Computed values

PBE0-D3(BJ)//ωB97X-D3(BJ) gives the gas-phase dissociative electron attachment e⁻ + Zr(SiH3)(NMe2)3 → Zr(SiH3)(NMe2)2 + NMe2⁻ (remark: not checked against measurements) a thermodynamic threshold (T = 0 K) of 3.48 eV.

CCSD(T)//ωB97X-D3(BJ) predicts that the gas-phase dissociative ionization e⁻ + MoCl2(PMe3) → MoCl(PMe3)⁺ + Cl + 2 e⁻ (remark: not checked against measurements) has a thermodynamic threshold (T = 0 K) of 10.57 eV.

CCSD(T)//ωB97X-D3(BJ) gives the gas-phase ion-pair formation e⁻ + Si(OH)2(OEt)2 → Si(OH)2(OEt)⁺ + OEt⁻ + e⁻ (remark: not checked against measurements) a thermodynamic threshold (T = 0 K) of 10.10 eV.

ωB97M-V//ωB97X-D3(BJ) predicts that the gas-phase dissociative ionization e⁻ + Cr(C2Me2)(CO)4 → Cr(CO)4 + MeC≡CMe⁺ + 2 e⁻ (C2Me2: 2-butyne) (remark: not checked against measurements) has a thermodynamic threshold (T = 0 K) of 11.15 eV.

CCSD(T)//ωB97X-D3(BJ) predicts that the gas-phase ion-pair formation e⁻ + MoCl3(NMe2) → MoCl3⁻ + NMe2⁺ (rearranged) + e⁻ (remark: not checked against measurements) has a thermodynamic threshold (T = 0 K) of 6.23 eV.

r²SCAN-D4//ωB97X-D3(BJ) predicts that the gas-phase dissociative ionization e⁻ + CoCp(PMe3) → CoCp⁺ + PMe3 + 2 e⁻ (remark: not checked against measurements) has a thermodynamic threshold (T = 0 K) of 9.03 eV.

r²SCAN-D4//ωB97X-D3(BJ) predicts that the gas-phase dissociative ionization e⁻ + Nb(tBu)F4 → NbF4⁺ + tBu + 2 e⁻ (remark: not checked against measurements) has a thermodynamic threshold (T = 0 K) of 9.96 eV.

r²SCAN-D4//ωB97X-D3(BJ) gives the gas-phase ion-pair formation e⁻ + As(iPr)3 → As(iPr)2⁻ + iPr⁺ + e⁻ (remark: not checked against measurements) a thermodynamic threshold (T = 0 K) of 8.68 eV.

B2GP-PLYP-D3(BJ)//ωB97X-D3(BJ) gives the gas-phase ion-pair formation e⁻ + Fe(CO)3(py) → Fe(CO)3⁻ + pyridine⁺ + e⁻ (py: pyridine) (remark: not checked against measurements; spin-contaminated; a ground state's spin is unsure) a thermodynamic threshold (T = 0 K) of 8.67 eV.

CCSD(T)//ωB97X-D3(BJ) gives the gas-phase dissociative electron attachment e⁻ + GeH3(OSiMe3) → GeH3 + OSiMe3⁻ (remark: not checked against measurements) a thermodynamic threshold (T = 0 K) of 1.49 eV.

ωB97M-V//ωB97X-D3(BJ) gives the gas-phase dissociative ionization e⁻ + InCl2(NMe2) → InCl2 + NMe2⁺ (rearranged) + 2 e⁻ (remark: not checked against measurements) a thermodynamic threshold (T = 0 K) of 8.13 eV.

PBE0-D3(BJ)//ωB97X-D3(BJ) gives dissociative ionization of gaseous Mn(CF₃)(CO)₅ to Mn(CF₃)(CO)₄⁺ + CO + 2e⁻ by electron impact (remark: not checked against measurements; the double hybrid and the other functionals disagree; a ground state's spin is unsure) a thermodynamic threshold (T = 0 K) of 10.10 eV.

PBE0-D3(BJ)//ωB97X-D3(BJ) gives the gas-phase dissociative ionization e⁻ + SeMe(tBu) → SeMe⁺ + tBu + 2 e⁻ (remark: not checked against measurements) a thermodynamic threshold (T = 0 K) of 11.15 eV.

r²SCAN-D4//ωB97X-D3(BJ) predicts that the gas-phase dissociative ionization e⁻ + Mg(iPr)2 → Mg(iPr) + iPr⁺ + 2 e⁻ (remark: not checked against measurements) has a thermodynamic threshold (T = 0 K) of 9.15 eV.

r²SCAN-D4//ωB97X-D3(BJ) predicts that the gas-phase ion-pair formation e⁻ + Sc(NMe2)2(OH) → Sc(NMe2)2⁺ + OH⁻ + e⁻ (remark: not checked against measurements) has a thermodynamic threshold (T = 0 K) of 9.01 eV.

PBE0-D3(BJ)//ωB97X-D3(BJ) gives the gas-phase dissociative ionization e⁻ + MnCp(CO)2(NCMe) → MnCp(CO)2⁺ + MeCN + 2 e⁻ (NCMe: acetonitrile) (remark: not checked against measurements; a ground state's spin is unsure) a thermodynamic threshold (T = 0 K) of 7.81 eV.

CCSD(T)//ωB97X-D3(BJ) predicts that the BCl(NC₄H₈)⁺ + Cl + 2e⁻ channel in electron ionization of gaseous BCl₂(NC₄H₈) (ligand: pyrrolidino) (remark: not checked against measurements) has a thermodynamic threshold (T = 0 K) of 11.43 eV.

ωB97M-V//ωB97X-D3(BJ) predicts that the gas-phase dissociative ionization e⁻ + PdCl2(tmeda) → PdCl2⁺ + tmeda + 2 e⁻ (tmeda: tetramethylethylenediamine) (remark: not checked against measurements) has a thermodynamic threshold (T = 0 K) of 13.81 eV.

PBE0-D3(BJ)//ωB97X-D3(BJ) gives the gas-phase dissociative ionization e⁻ + LaEt2(OH) → LaEt2 + OH⁺ + 2 e⁻ (remark: not checked against measurements) a thermodynamic threshold (T = 0 K) of 18.14 eV.

ωB97M-V//ωB97X-D3(BJ) gives the gas-phase dissociative ionization e⁻ + Ru(acac)2(cod) → Ru(acac)(cod)⁺ + acac + 2 e⁻ (acac: acetylacetonato, cod: 1,5-cyclooctadiene) (remark: not checked against measurements) a thermodynamic threshold (T = 0 K) of 9.47 eV.

PBE0-D3(BJ)//ωB97X-D3(BJ) gives the gas-phase dissociative electron attachment e⁻ + MnCp(CO)(PF3) → Mn(CO)(PF3)⁻ + Cp (remark: not checked against measurements; the double hybrid and the other functionals disagree; a ground state's spin is unsure) a thermodynamic threshold (T = 0 K) of 2.37 eV.

PBE0-D3(BJ)//ωB97X-D3(BJ) predicts that the gas-phase dissociative ionization e⁻ + SbCl2(SMe) → SbCl2 + SMe⁺ (rearranged) + 2 e⁻ (remark: not checked against measurements) has a thermodynamic threshold (T = 0 K) of 10.52 eV.

B2GP-PLYP-D3(BJ)//ωB97X-D3(BJ) gives the gas-phase dissociative electron attachment e⁻ + La(NH2)(OiPr)2 → La(OiPr)2⁻ + NH2 (remark: not checked against measurements) a thermodynamic threshold (T = 0 K) of 3.13 eV.

r²SCAN-D4//ωB97X-D3(BJ) gives the gas-phase dissociative ionization e⁻ + Ru(acac)2(cod) → Ru(acac)2⁺ + cod + 2 e⁻ (acac: acetylacetonato, cod: 1,5-cyclooctadiene) (remark: not checked against measurements; an electronic state is unsure) a thermodynamic threshold (T = 0 K) of 8.57 eV.

B2GP-PLYP-D3(BJ)//ωB97X-D3(BJ) gives the gas-phase ion-pair formation e⁻ + Mo(CO)5(SMe2) → Mo(CO)5⁻ + Me2S⁺ + e⁻ (remark: not checked against measurements) a thermodynamic threshold (T = 0 K) of 8.15 eV.

B2GP-PLYP-D3(BJ)//ωB97X-D3(BJ) gives the gas-phase dissociative ionization e⁻ + Cu(acac)(py) → Cu(py)⁺ + acac + 2 e⁻ (acac: acetylacetonato, py: pyridine) (remark: not checked against measurements) a thermodynamic threshold (T = 0 K) of 9.70 eV.

CCSD(T)//ωB97X-D3(BJ) predicts that the gas-phase dissociative ionization e⁻ + GaMe2Ph → GaMe2 + Ph⁺ + 2 e⁻ (remark: not checked against measurements) has a thermodynamic threshold (T = 0 K) of 12.08 eV.

CCSD(T)//ωB97X-D3(BJ) predicts that the gas-phase dissociative ionization e⁻ + InMe(NMe2) → InMe + NMe2⁺ (rearranged) + 2 e⁻ (remark: not checked against measurements) has a thermodynamic threshold (T = 0 K) of 6.82 eV.

ωB97M-V//ωB97X-D3(BJ) gives the gas-phase dissociative ionization e⁻ + WO2(OtBu)2 → WO2(OtBu) + OtBu⁺ (rearranged) + 2 e⁻ (remark: not checked against measurements) a thermodynamic threshold (T = 0 K) of 10.61 eV.

CCSD(T)//ωB97X-D3(BJ) gives the gas-phase dissociative ionization e⁻ + InBr3(OMe2) → InBr2(OMe2) + Br⁺ + 2 e⁻ (remark: not checked against measurements) a thermodynamic threshold (T = 0 K) of 15.12 eV.

PBE0-D3(BJ)//ωB97X-D3(BJ) gives the gas-phase dissociative electron attachment e⁻ + P(SMe)3 → P(SMe)2⁻ + SMe (remark: not checked against measurements) a thermodynamic threshold (T = 0 K) of 0.97 eV.

CCSD(T)//ωB97X-D3(BJ) gives the gas-phase dissociative electron attachment e⁻ + GeMe3Et → GeMe2Et⁻ + CH3 (remark: not checked against measurements) a thermodynamic threshold (T = 0 K) of 2.18 eV.